Simulation summary

compound, space group, system, method, remark, result
fcc Rh, -, "vacancy-assisted diffusion of substitutional Si on Rh sites, path: the lowest for long-range travel", r2SCAN, -, migration barrier Em 1.15 eV
the gas-phase dissociative electron attachment e⁻ + TaCl3(NH2) → TaCl3⁻ + NH2, -, -, r2SCAN-D4//ωB97X-D3(BJ), not checked against measurements; a ground state's spin is unsure, 0 K thermochemical limit for the reaction 2.70 eV
low-density amorphous InGaZnO₄ (5.53 g/cm³), -, "Ga atom (bonded to 4 O; 3.09 Å from the defect) at an O vacancy holding one H (charge +1; as H on metal; the missing O was bonded to 1 In, 1 Ga and 1 Zn; nearest metals Ga at 1.7 Å, Zn at 2.0 Å, In at 2.3 Å, Ga at 2.8 Å and Ga at 3.3 Å)", r2SCAN, such values missed their lab check; a learned potential made the glass; includes a lasting rearrangement of the glass, quadrupole interaction constant C_Q of the ⁷¹Ga nucleus 13.5 MHz; asymmetry parameter of the nuclear quadrupole interaction 0.37
N on O's site in amorphous In-Ga-Zn oxide (In:Ga:Zn = 3:1:1), -, "at an O site originally bonded to Zn at 1.92 Å, In at 2.06 Å, In at 2.08 Å", HSE06, "a learned potential made the glass; not checked against measurements, and a related check on crystals missed; a single hole may be bound too weakly; one site in one model", effective correlation energy U_eff 0.11 eV
clean copper (111) surface, -, "reaction SiPh(OMe)3 → C9H13O3Si* + H* (by C-H scission; SiPh(OMe)3 = trimethoxy(phenyl)silane), A = 1.48 nm² per cell", optB88-vdW//r2SCAN+rVV10, r2SCAN+rVV10 missed its lab check on barriers, reaction barrier from the adsorbed state 1.33 eV; ETS relative to the separated reactants 0.44 eV
amorphous Al₂O₃ film surface with an areal OH density of 7.2/nm², -, "reaction C4H11OSi* + H* → C4H12OSi at a full inhibitor layer of butylsilane (bound by SiH3(nBu) + H* → SiC4H11* + H2; 2.7 per nm²), A = 1.11 nm² per cell", transition-state theory on HSE06-D3(BJ)//r2SCAN+rVV10, r2SCAN+rVV10 missed its lab check on layers' densities and losses; one patch of a glass that a learned potential made; the loss may only thin the layer; the reference surface relaxed to a lower form; the slab has a lower form, "log₁₀ of the net reaction rate per surface site (s⁻¹) at 150 °C, side reactions ignored -1.8; log₁₀ of the net reaction rate per surface site (s⁻¹) at 250 °C, side reactions ignored 2.3; log₁₀ of the net reaction rate per surface site (s⁻¹) at 350 °C, side reactions ignored 5.0; log₁₀ of the net reaction rate per surface site (s⁻¹) at 450 °C, side reactions ignored 6.9"
InAs (F-43m) with C on 6.25% of the In sites (1.1×10²¹ cm⁻³), -, "periodic array of neutral dopants, at the undoped r2SCAN+rVV10 lattice", r2SCAN, not checked against measurements, mean linear strain ε_lin if the fixed-cell constraint were released -1.192 %; fractional lattice constant change divided by dopant number density -10.73 Å^3; computed bandgap shift caused solely by the dopants' lattice strain 0.196 eV
gas-phase dissociative ionization e⁻ + GeH3(NMe2) → GeH2(NMe2) + H⁺ + 2 e⁻, -, -, ωB97M-V//ωB97X-D3(BJ), not checked against measurements, 0 K thermochemical limit for the reaction 16.78 eV
gas-phase reaction Ni(CH2CHCH2)2 → NiH(CH2CHCH2) + CH2CCH2, -, -, ωB97M(2)//PBE0-D3(BJ), not checked against measurements, 298 K enthalpy of reaction 340.8 kJ/mol
amorphous phase of In-Ga-Zn-O with 1:1:2 cation stoichiometry, -, "O atom (bonded to 2 In and 2 Zn; 3.94 Å from the defect) at an O vacancy holding one H (charge -1; as H on metal; the missing O was bonded to 2 Ga and 1 Zn; nearest metals Ga at 1.6 Å, Zn at 2.0 Å, In at 3.0 Å, Zn at 3.2 Å and Zn at 3.4 Å)", HSE06 on r2SCAN geometries, "such values missed their lab check; a learned potential made the glass; it may ionize in a larger cell; metals trap two of the electrons, and in HSE06 such forms are almost never as stable as charge +1; includes a lasting rearrangement of the glass", ¹⁷O NMR quadrupolar coupling parameter C_Q 2.13 MHz
the gas-phase reaction Ge(iBu)4 → GeH(iBu)3 + Me2C=CH2, -, -, transition-state theory on r2SCAN-D4//PBE0-D3(BJ), not checked against measurements, log10 of the high-pressure-limit rate constant in s⁻¹ at 200 °C -23.0; log10 of the high-pressure-limit rate constant in s⁻¹ at 300 °C -16.5; log10 of the high-pressure-limit rate constant in s⁻¹ at 400 °C -11.9
"the aqueous cleavage of the Si-C bond of Si(OH)3-C≡CH (a cluster model of a low-k film, as made or after a plasma) by HF2⁻", -, "3 further explicit waters, etchant at 1 mol/L, associative path", ωB97M-V/C-PCM//B3LYP-D4, this method missed its lab check, "ΔG(separated reactants → reactant complex) at 25 °C 2.3 kJ/mol; ΔG‡(TS1) vs. separated reactants (Si–F formation, 25 °C) 44.1 kJ/mol; ΔG for forming the first intermediate, an adduct, from the separate reactants at 25 °C 21.4 kJ/mol; Gibbs energy of the second transition state relative to the separated reactants (Si-C breaks, 25 °C) 58.3 kJ/mol; relative Gibbs energy ΔG of INT2 (bond cleaved, incoming group bound to the central atom, 25 °C, separated reactants as zero) 31.0 kJ/mol; G(TS3, 2 H transfers) − ΣG(isolated reactants) at 25 °C 38.2 kJ/mol"
wurtzite CdS, -, Ru dopant on a Cd site, HSE06, -, "zero-phonon line (ZPL) for electron capture at q = +2 1.53 eV; reorganisation energy λ for electron capture by a centre of charge +2 0.46 eV; average phonon energy for electron capture in charge state +2 32 meV; S (Huang–Rhys, lower bound) for e⁻ capture at q = +2 14.3; classical barrier for electron capture by multiphonon emission at a center of charge +2 0.62 eV; peak emission energy Eem for electron capture at charge +2 (if radiative) 1.07 eV"
gas-phase dissociative ionization e⁻ + Rh(C5Me5)(CO)2 → Rh(CO)2⁺ + C5Me5 + 2 e⁻, -, -, r2SCAN-D4//ωB97X-D3(BJ), not checked against measurements; a ground state's spin is unsure, 0 K thermochemical limit for the reaction 11.63 eV
WSi₂, I4/mmm, off-center H on the W site, r2SCAN + defect scattering theory, "not checked against measurements; only the initial slope, as a whole at.% may add far less; spin-orbit coupling would change it", "Δρ0,avg/c in the dilute limit 60.0 μΩ cm per at.%; specific residual resistivity along the a axis (dilute limit) 77.4 μΩ cm per at.%; out-of-plane (c-axis) residual resistivity per at.%, dilute limit 25.0 μΩ cm per at.%"
gas-phase negative ion formation via e⁻ + PH(CF₃) → P(CF₃)⁻ + H, -, -, r2SCAN-D4//ωB97X-D3(BJ), not checked against measurements, 0 K thermochemical limit for the reaction 1.45 eV
Li2AgIn, F-43m, r2SCAN structure, r2SCAN + Boltzmann transport with a constant mean free path, this method missed its lab check, "nH(295 K) from the magnitude of the mean Hall coefficient 9.40 ×10²² cm⁻³; μ_Hall/ℓ (T = 295 K, MFP ℓ in nm) 0.679 cm²/Vs"
(2×2)-O_fcc/Ir(111) at θ_O = 0.25, -, "Cl atom (bonded to Si; one of 2 alike) of intact adsorbed SiH2Cl2, θ = 0.98 nm⁻²", r2SCAN ΔSCF on r2SCAN+rVV10 geometries, "not checked against measurements; at best metastable, as a reacted form is lower", "Cl 2p3/2 XPS chemical shift referenced to Cl bonded to Si in the free SiH₂Cl₂ molecule after addition of the adsorbate-free surface's work function -1.02 eV; initial-state contribution to the Cl 2p3/2 core-level shift relative to Cl bonded to Si in gas-phase SiH₂Cl₂, with the work function of the adsorbate-free surface added 1.06 eV; final-state term of ΔBE(Cl 2p3/2) vs. Cl bonded to Si in gas-phase SiH₂Cl₂, after adding the work function Φ of the adsorbate-free surface -2.08 eV"
amorphous phase of In-Ga-Zn-O with 1:3:6 cation stoichiometry, -, "Zn atom (bonded to 4 O; 3.31 Å from the defect) at an O vacancy holding two H (charge 0; as two H on metals; the missing O was bonded to 1 In, 1 Ga and 2 Zn; nearest metals Ga at 1.8 Å, Zn at 1.8 Å, Zn at 2.5 Å, In at 2.9 Å and Zn at 3.5 Å)", r2SCAN, not checked against measurements; a learned potential made the glass; includes a lasting rearrangement of the glass; with the core hole its sign may differ, initial-state Zn 1s core-level binding energy shift relative to the Zn average in the defect-free film 0.20 eV; initial-state ΔBE(Zn 1s) vs. the same atom without the defect 0.10 eV
the gas-phase dissociation GaH(PH3) → GaH + PH3, -, -, r2SCAN-D4//ωB97X-D3(BJ), not checked against measurements, 0 K bond dissociation energy 0.32 eV
"a single Ru adatom at a B step (with a triangular microfacet), with Mg in every third site of its edge, of Ru(0001)", -, -, r2SCAN+rVV10, "this method missed its lab check on barriers; the adatom is metastable, as it's lower once it enters or rearranges the surface; the program warned about an electronic state; functionals disagree on its spin; the slab's magnetism may be an artefact; the added element's arrangement is assumed", "upper-terrace surface diffusion activation energy, hop mechanism 0.591 eV; activation energy for adatom hopping along the foot of the step 1.201 eV; barrier for adatom descent by rolling over the step edge, from the upper-edge site 0.874 eV; ΔEES for the hopping mechanism, ETS(descent) − ETS(terrace) 0.404 eV; activation energy for step descent via the exchange mechanism, starting at the upper edge 0.553 eV; saddle-point energy for step descent by exchange relative to the terrace-diffusion saddle point 0.082 eV"
O vacancy near the a-Al₂O₃/ZnO(112̄0) interface, -, "2.1 Å into the amorphous Al2O3 from interface 1, total charge +1, reaction: H in the O vacancy → the vacancy + H on a nearby anion", r2SCAN, one path at one site in one model; not checked against measurements, forward activation energy 2.68 eV
the gas-phase reaction GaMe2(nPr) → GaHMe2 + propene, -, -, CCSD(T)//PBE0-D3(BJ), not checked against measurements, "molar enthalpy of reaction, Δ_rH_m, at 298 K 102.7 kJ/mol"
SiI2 adsorbed on Si-terminated C49-TiSi2(021) (axes a < c < b), -, -, rev-vdW-DF2, "this method missed its lab check; an adsorbate has partly split; some starts fell apart, so it may be short-lived", "E_ads (negative if bound) -2.36 eV; formation energy (gas-phase references: HI, SiH₄, H₂) -2.45 eV"
beta-Si₃N₄, P6₃/m, "interstitial C atom, total spin moment of 1 μB in the +1 charge state and 2 μB in the 0 charge state, with a metastable structure in the +1 charge state", DD-r2SCAN, such values missed their lab check, vertical emission energy for radiative electron capture at charge state +1 2.65 eV; vertical photoionization energy for hole emission from charge state +1 4.30 eV
La-doped HfO₂/SiO₂ bilayer on the Si(001) substrate, -, "O atom (bonded to 1 Si at 1.62 Å, 1 Hf at 2.09 Å and 1 La at 2.65 Å; 0.2 Å into the amorphous HfO2 from the SiO2/HfO2 interface nearest the channel's upper face) in a stack", r2SCAN ΔSCF on HSE06 geometries, atoms' shifts narrowly missed their lab check; one small model of the interface; includes this model's interface dipole, O 1s BE shift (vs. mean line inside the a-SiO₂ on top of the channel) -1.20 eV
"(Y, Sb) co-doped rutile TiO₂ with 1 Y and 1 Sb on Ti sites in 8 formula units", -, "most stable configuration found, fully relaxed, C2/m symmetry, ideal rutile axes, a ≤ b", r2SCAN+rVV10, not checked against measurements, length of lattice vector a 4.677 angstrom; unit-cell dimension b 4.677 angstrom; lattice parameter c 3.062 angstrom; volume per f.u. 33.48 Å^3; maximum deviation from 90° of the angles between lattice vectors 1.6 degrees
o-HfO₂, Pca2₁, "Si dopant on a Hf site, q = +1, S = 1/2, approximately C1 symmetry", HSE06, the electron may be partly the host's own, net spin magnetization summed over all Hf sites -0.01 electrons; net spin magnetization summed over all O sites 1.02 electrons; net spin magnetization summed over all Si sites -0.01 electrons
gas-phase dissociative ionization e⁻ + Ta(NtBu)F2 → TaF2⁺ + NtBu + 2 e⁻, -, -, ωB97M-V//ωB97X-D3(BJ), not checked against measurements, 0 K thermochemical limit for the reaction 13.93 eV
CaSi₂, R3̄m, Si_Ca-V_Ca pair, RPBE, the same calculation in r2SCAN missed its lab check on diffusion in compounds; a lower path may exist, "migration barrier in the basal plane 0.76 eV; Q⊥c (formation plus migration), stoichiometric crystal at 300 °C 3.05 eV; activation energy for basal migration, measured from the lowest-lying metastable configuration on the path 0.75 eV"
rutile TiO2, -, "(001) film strained 50% of the way to the lattice of IrO2, space group P42/mnm, the ideal rutile cell's axes a ≤ b", PBEsol, the same calculation in r2SCAN+rVV10 missed its lab check; r2SCAN+rVV10 missed a lab check of how strain shifts anatase's soft mode; undoped rutile TiO2 comes out much too soft, soft TO mode frequency for E ∥ a 115 cm⁻¹; soft-mode wavenumber along b 115 cm⁻¹; soft-mode frequency (E ∥ c) 92 cm⁻¹; soft-mode dielectric strength normalised to the sum over all polar phonons (E ∥ a) 0.98; ratio of the soft-mode dielectric strength to the ionic permittivity along b 0.98; Δε_soft/ε_ion along c 1
amorphous phase of In-Ga-Zn-O with 4:2:3 cation stoichiometry, -, "In atom (bonded to 5 O; to 6 O without the defect; 2.47 Å from the defect) at an O vacancy (charge 0; the missing O was bonded to 3 In; nearest metals In at 1.5 Å, In at 2.1 Å, In at 2.5 Å, Zn at 2.8 Å and Zn at 3.3 Å)", HSE06 on r2SCAN geometries, "such values missed their lab check, which had only other elements; a learned potential made the glass", ¹¹⁵In nuclear quadrupole coupling constant (C_Q) 291 MHz